At the HSE06 level, CuSrAsF (P4/nmm) (remark: doubtful: it includes the strain energy of another functional's geometry) shows a formation energy of -1.84 eV/atom. At the r2SCAN level, Rh6NdGe4 (P-6m2) (at 8 GPa) shows a change in volume of -3.707 %. At the PBEsol level, BiIn4Au5 (P3m1) shows a density of states within about 0.2 eV of the Fermi level of 0.350 states/eV per atom. At the LDA level, SnCo6Cr (P4/mmm) shows a density of states within about 0.2 eV of the Fermi level of 1.167 states/eV per atom and a largest spin moment on one atom of 0.000 μB. At the MS1 level, Ag4Be2SiGeTe8 (Amm2) shows a formation energy of -0.12 eV/atom. At the WC level, MoIrCo3Ni3 (P-4m2) shows a magnetic moment of 0.43 μB/atom. At the r2SCAN level, SnPb2Zn2Se5 (I4/mmm) (at 4 GPa) shows a density of states within about 0.2 eV of the Fermi level of 0.092 states/eV per atom. According to HSE06+D3(BJ), GeAsSe (Pnna) has a calculated band gap of 2.35 eV. According to mBJ, TaScBa2O6 (P4/mmm) (remark: doubtful) has an electron effective mass of 0.58 m_e. At the r2SCAN level, Pd3Co5 (R3m) (at 10 GPa) shows a density of states within about 0.2 eV of the Fermi level of 0.801 states/eV per atom, a spin polarisation near the Fermi level of -64.17 % and a largest spin moment on one atom of 2.120 μB. According to r2SCAN, dialuminum triselenide (Al2Se3) (I41md) has an elastic constant C13 of 11.31 GPa, an elastic constant C33 of 47.12 GPa, an elastic constant C44 of 20.28 GPa, a Poisson's ratio (Hill average) of 0.240, a longitudinal speed of sound in a polycrystal of 3.899 km/s and a transverse speed of sound in a polycrystal of 2.280 km/s. At the PBEsol level, NaUO4 (R-3m) (+3.6% biaxial strain in the (0001) plane, other dimensions held) shows a lowest optical phonon at the zone centre (negative if imaginary) of 90.84 cm⁻¹. At the PET-OMat-S (machine-learned potential) level, LaNi4Ag (F-43m) shows a longitudinal speed of sound in a polycrystal of 4.484 km/s, a transverse speed of sound in a polycrystal of 2.216 km/s and an elastic Debye temperature of 299.9 K. At the PBEsol level, Ag3Ni5 (Fmmm) (uniaxial [100] strain of -1.2%) shows a volume of 12.7 Å³/atom. At the LDA level, 1T-zirconium(IV) selenide (P-3m1) shows an elastic constant C44 of 13.48 GPa and a Poisson's ratio (Hill average) of 0.211. At the rVV10 level, carbon diselenide (CSe2) (Pbcn) (at 2 GPa) shows a calculated band gap of 1.24 eV.